Simulation summary

Crystal  Symmetry  Theory  Result
Co₃Nb₂NiSi₆  No. 160  MACE-MPA-0 (machine-learned potential)  single-crystal elastic constant C44 57.49 GPa; isotropic Poisson ratio (VRH) 0.343; longitudinal sound speed in the polycrystalline material 6.713 km s⁻¹; polycrystalline transverse sound velocity 3.283 km s⁻¹; θD^el 453.1 K
Fe₂La₉Sn₃  No. 164  GGA-PBEsol  electronic density of states near the Fermi level (within about 0.4 eV) 0.780 states/eV per atom